Calculated properties

| Crystal | Method | Remark | Thermochemical threshold energy at 0 K [eV] |
|---|---|---|---|
| gas-phase dissociative electron attachment e⁻ + InMeBr → InMe + Br⁻ | CCSD(T)//ωB97X-D3(BJ) | not checked against measurements | -1.09 |